DFT results

hybrid DFT (HSE06) run on Sc4IrCoNi2 (R-3m, rhombohedral), (11-20)-oriented surface, 4.4 Å thick (remark: doubtful: it includes the strain energy of another functional's geometry) finished: surface energy = 1.5 J/m2
r2SCAN+rVV10 run on Sc3BC3 (P4/mmm, tetragonal), (1 1 0)-oriented surface, 4.7 Å thick finished: surface energy = 1.4 J/m2
HSE03 run on SrRuIrGa2 (I-4m2, tetragonal), (1 0 0)-oriented surface, 12.7 Å thick (remark: doubtful: it includes the strain energy of another functional's geometry) finished: surface energy = 1.5 J/m2
SOGGA run on In3Ga2As2Sb3 (R3m), (11-20) surface, 4.4 Å film (remark: doubtful: it includes the strain energy of another functional's geometry) finished: surface energy = 0.4 J/m2
DFT (r2SCAN) run on ZrPd2Sb (P63/mmc, hexagonal), (10-10)-oriented surface, 11.5 Å thick finished: surface energy = 1.6 J/m2
DFT (LDA) run on SrFeRhAs2 (I-4m2, tetragonal), (1 0 0)-oriented surface, 7.9 Å thick (remark: doubtful: it includes the strain energy of another functional's geometry) finished: surface energy = 1.4 J/m2
DFT-PBEsol run on BaCaZnAs2 (Cmc21, orthorhombic), (1 1 0)-oriented surface, 12.5 Å thick finished: surface energy = 0.9 J/m2
PET-OMat-S (machine-learned potential) run on Hf2Nb3TiC6 (C2/m, monoclinic), (1 1 0)-oriented surface, 9.0 Å thick finished: surface energy = 2.2 J/m2
DFT (r2SCAN) run on CoCr2Se4 (C2/m, monoclinic), (0 0 1)-oriented surface, 16.3 Å thick finished: surface energy = 1.2 J/m2
WC run on Mg3AuZn2 (P4/mmm, tetragonal), (1 1 0)-oriented surface, 7.0 Å thick (remark: doubtful: it includes the strain energy of another functional's geometry) finished: surface energy = 1.0 J/m2
DFT (r2SCAN) run on Au5BiS4 (P-1, triclinic), (1 0 0)-oriented surface, 4.0 Å thick finished: surface energy = 0.4 J/m2
DFT-PBEsol run on Y2AuAg3 (P4mm, tetragonal), (1 1 0)-oriented surface, 7.8 Å thick finished: surface energy = 1.1 J/m2
DFT-PBEsol run on IrB (Pnma, orthorhombic), (0 1 0)-oriented surface, 5.7 Å thick finished: surface energy = 2.4 J/m2
DFT (r2SCAN) run on SbP5 (P21/m, monoclinic), (0 0 1)-oriented surface, 10.8 Å thick finished: surface energy = 0.4 J/m2
hybrid DFT (HSE06) run on Pd4CuAl3 (P4/mmm, tetragonal), (1 1 0)-oriented surface, 10.7 Å thick (remark: doubtful: it includes the strain energy of another functional's geometry) finished: surface energy = 1.3 J/m2
PET-OMAD-S (machine-learned potential) run on MnP-type PdGe, (1 1 0)-oriented surface, 9.1 Å thick finished: surface energy = 1.3 J/m2